[DFT (r2SCAN)] Pt3In8Ga in Pm-3m: per-atom electron population of the occupied Ga(4s) states = 1.1, gallium 4s band centre (filled states only, Fermi level at zero) = -6.48 eV, per-atom electron population of the occupied Ga(4p) states = 2.4, gallium 4p band centre (filled states only, Fermi level at zero) = -3.41 eV
[DFT (r2SCAN)] trigonal NiCu3Al6 in P3m1, trigonal: per-atom electron population of the occupied Ni(3d) states = 8.9, nickel 3d band centre (filled states only, Fermi level at zero) = -2.93 eV, per-atom electron population of the occupied Cu(3d) states = 9.7, copper 3d band centre (filled states only, Fermi level at zero) = -4.75 eV, per-atom electron population of the occupied Al(3p) states = 2.4, aluminum 3p band centre (filled states only, Fermi level at zero) = -4.38 eV
[DFT (r2SCAN)] cubic Ra2PbTeO6 in Fm-3m, cubic: per-atom electron population of the occupied Te(5p) states = 1.3, centre of gravity of the occupied Te 5p states with respect to the top of the valence band = -5.58 eV, per-atom electron population of the occupied O(2p) states = 5.2, centre of gravity of the occupied O 2p states with respect to the top of the valence band = -2.68 eV
[r2SCAN+rVV10] monoclinic Tl3CeY2S6 in C2/m, monoclinic: per-atom electron population of the occupied Y(4d) states = 1.7, per-atom electron population of the occupied S(3p) states = 4.7, centre of gravity of the occupied S 3p states with respect to the top of the valence band = -3.33 eV
[DFT (r2SCAN)] tetragonal LaMn4Si2 in P42/mnm, tetragonal: per-atom electron population of the occupied Si(3p) states = 3.5, silicon 3p band centre (filled states only, Fermi level at zero) = -2.98 eV
[r2SCAN+rVV10] triclinic C18H10N2O in P-1, triclinic: per-atom electron population of the occupied C(2p) states = 2.7, centre of gravity of the occupied C 2p states with respect to the top of the valence band = -5.02 eV, per-atom electron population of the occupied H(1s) states = 0.7, centre of gravity of the occupied H 1s states with respect to the top of the valence band = -5.93 eV, per-atom electron population of the occupied O(2p) states = 3.8, centre of gravity of the occupied O 2p states with respect to the top of the valence band = -5.90 eV
[r2SCAN+U+rVV10] tetragonal RbLiFeBr4 in I-4, tetragonal: per-atom electron population of the occupied Rb(4p) states = 6.0, centre of gravity of the occupied Rb 4p states with respect to the top of the valence band = -9.64 eV, per-atom electron population of the occupied Fe(3d) states = 6.2, centre of gravity of the occupied Fe 3d states with respect to the top of the valence band = -3.79 eV, per-atom electron population of the occupied Br(4p) states = 5.7, centre of gravity of the occupied Br 4p states with respect to the top of the valence band = -1.79 eV
[DFT (r2SCAN)] orthorhombic Hf3Co2Ir in Cmmm, orthorhombic: per-atom electron population of the occupied Hf(5d) states = 3.1, hafnium 5d band centre (filled states only, Fermi level at zero) = -2.90 eV, per-atom electron population of the occupied Co(3d) states = 7.7, cobalt 3d band centre (filled states only, Fermi level at zero) = -2.59 eV, per-atom electron population of the occupied Ir(5d) states = 7.9, iridium 5d band centre (filled states only, Fermi level at zero) = -3.78 eV
[DFT (r2SCAN)] Sn2P2S6 in Pc: per-atom electron population of the occupied Sn(5s) states = 1.9, centre of gravity of the occupied Sn 5s states with respect to the top of the valence band = -4.87 eV, per-atom electron population of the occupied Sn(5p) states = 1.6, per-atom electron population of the occupied P(3p) states = 2.9, per-atom electron population of the occupied S(3p) states = 4.5, centre of gravity of the occupied S 3p states with respect to the top of the valence band = -2.57 eV
[DFT (r2SCAN)] Cs3SrMg2H9 in P-3m1: per-atom electron population of the occupied Cs(5p) states = 6.0, centre of gravity of the occupied Cs 5p states with respect to the top of the valence band = -7.38 eV, per-atom electron population of the occupied H(1s) states = 1.6, centre of gravity of the occupied H 1s states with respect to the top of the valence band = -1.10 eV
[DFT (r2SCAN)] La2Zn4Ge3Si in P-4m2: per-atom electron population of the occupied Ge(4s) states = 1.6, germanium 4s band centre (filled states only, Fermi level at zero) = -9.22 eV, per-atom electron population of the occupied Ge(4p) states = 3.5, germanium 4p band centre (filled states only, Fermi level at zero) = -3.45 eV, per-atom electron population of the occupied Si(3p) states = 3.2, silicon 3p band centre (filled states only, Fermi level at zero) = -3.52 eV
[r2SCAN+rVV10] orthorhombic NbRhTe5 in Cmcm, orthorhombic: per-atom electron population of the occupied Rh(4d) states = 8.4, rhodium 4d band centre (filled states only, Fermi level at zero) = -2.51 eV, per-atom electron population of the occupied Nb(4d) states = 4.3, niobium 4d band centre (filled states only, Fermi level at zero) = -2.50 eV, per-atom electron population of the occupied Te(5s) states = 1.8, tellurium 5s band centre (filled states only, Fermi level at zero) = -11.27 eV
[DFT (r2SCAN)] RaEu2F8 in C2/m: per-atom electron population of the occupied Eu(5d) states = 0.9, centre of gravity of the occupied Eu 5d states with respect to the top of the valence band = -3.32 eV, per-atom electron population of the occupied Eu(4f) states = 6.1, centre of gravity of the occupied Eu 4f states with respect to the top of the valence band = -0.54 eV, per-atom electron population of the occupied F(2p) states = 5.6, centre of gravity of the occupied F 2p states with respect to the top of the valence band = -2.50 eV
[DFT (r2SCAN)] cubic PdInSn in F-43m, cubic: per-atom electron population of the occupied Sn(5s) states = 1.4, tin 5s band centre (filled states only, Fermi level at zero) = -7.42 eV, per-atom electron population of the occupied Sn(5p) states = 2.5, tin 5p band centre (filled states only, Fermi level at zero) = -3.30 eV
[DFT (r2SCAN)] hexagonal HfMn3B2 in P6/mmm, hexagonal: per-atom electron population of the occupied Hf(5d) states = 3.0, hafnium 5d band centre (filled states only, Fermi level at zero) = -2.55 eV, per-atom electron population of the occupied Mn(3d) states = 5.8, manganese 3d band centre (filled states only, Fermi level at zero) = -2.41 eV, per-atom electron population of the occupied B(2p) states = 2.7, boron 2p band centre (filled states only, Fermi level at zero) = -3.69 eV
[DFT (r2SCAN)] hexagonal Ni6CuZn in P-6m2, hexagonal: per-atom electron population of the occupied Ni(3d) states = 8.9, nickel 3d band centre (filled states only, Fermi level at zero) = -2.00 eV, per-atom electron population of the occupied Cu(3d) states = 9.7, copper 3d band centre (filled states only, Fermi level at zero) = -3.04 eV, per-atom electron population of the occupied Zn(3d) states = 10, zinc 3d band centre (filled states only, Fermi level at zero) = -7.40 eV
[r2SCAN+U+rVV10] triclinic KLi2MnBr6 in P-1, triclinic: per-atom electron population of the occupied K(3p) states = 6.0, centre of gravity of the occupied K 3p states with respect to the top of the valence band = -12.37 eV, per-atom electron population of the occupied Mn(3d) states = 5.1, centre of gravity of the occupied Mn 3d states with respect to the top of the valence band = -3.80 eV, per-atom electron population of the occupied Br(4p) states = 5.6, centre of gravity of the occupied Br 4p states with respect to the top of the valence band = -1.66 eV
[r2SCAN+rVV10] Pd2Bi5 in C2/c: per-atom electron population of the occupied Pd(4d) states = 9.3, palladium 4d band centre (filled states only, Fermi level at zero) = -3.33 eV, per-atom electron population of the occupied Bi(6s) states = 1.9, bismuth 6s band centre (filled states only, Fermi level at zero) = -10.92 eV, per-atom electron population of the occupied Bi(6p) states = 3.0, bismuth 6p band centre (filled states only, Fermi level at zero) = -3.16 eV
[r2SCAN+rVV10] orthorhombic CsEr2Ag3Te5 in Cmcm, orthorhombic: per-atom electron population of the occupied Cs(5p) states = 6.0, centre of gravity of the occupied Cs 5p states with respect to the top of the valence band = -8.83 eV, per-atom electron population of the occupied Ag(4d) states = 9.9, centre of gravity of the occupied Ag 4d states with respect to the top of the valence band = -4.39 eV, per-atom electron population of the occupied Er(5d) states = 1.9, per-atom electron population of the occupied Te(5s) states = 1.7
[DFT (r2SCAN)] orthorhombic Y6Fe2Ge in Immm, orthorhombic: per-atom electron population of the occupied Ge(4p) states = 3.2, germanium 4p band centre (filled states only, Fermi level at zero) = -2.29 eV
[DFT (r2SCAN)] LaNb2Ga4 in I4/mmm: per-atom electron population of the occupied Ga(4s) states = 1.0, gallium 4s band centre (filled states only, Fermi level at zero) = -6.59 eV, per-atom electron population of the occupied Ga(4p) states = 2.1, gallium 4p band centre (filled states only, Fermi level at zero) = -2.87 eV
[r2SCAN+rVV10] triclinic C3H19NNa2O12P2 in P-1, triclinic: per-atom electron population of the occupied C(2p) states = 2.9, centre of gravity of the occupied C 2p states with respect to the top of the valence band = -5.13 eV, per-atom electron population of the occupied P(3p) states = 1.3, centre of gravity of the occupied P 3p states with respect to the top of the valence band = -5.19 eV, per-atom electron population of the occupied O(2p) states = 5.0, centre of gravity of the occupied O 2p states with respect to the top of the valence band = -3.56 eV
[r2SCAN+rVV10] triclinic C22H19CuN3O5S in P1, triclinic: per-atom electron population of the occupied C(2p) states = 2.7, centre of gravity of the occupied C 2p states with respect to the top of the valence band = -5.34 eV, per-atom electron population of the occupied O(2p) states = 4.8, centre of gravity of the occupied O 2p states with respect to the top of the valence band = -3.68 eV, per-atom electron population of the occupied S(3p) states = 1.5, centre of gravity of the occupied S 3p states with respect to the top of the valence band = -7.05 eV
[DFT (r2SCAN)] monoclinic NaRe2O2F6 in C2/m, monoclinic: per-atom electron population of the occupied Re(5d) states = 4.4, rhenium 5d band centre (filled states only, Fermi level at zero) = -5.27 eV, per-atom electron population of the occupied O(2p) states = 4.7, oxygen 2p band centre (filled states only, Fermi level at zero) = -5.77 eV, per-atom electron population of the occupied F(2p) states = 5.5, fluorine 2p band centre (filled states only, Fermi level at zero) = -6.27 eV